DFT results

Crystal  Space group  Case  Method  Remark  Distance between Ir and its 4 nearest Ge neighbours [Å]  Stretching force constant between iridium and each of its 4 nearest germanium atoms [eV/Å²]
zinc-blende GeSi  F-43m  Ir on Si's site, ordered model, charge +1  PBEsol  from a small supercell, whose images affect the defect strongly  2.39  9.7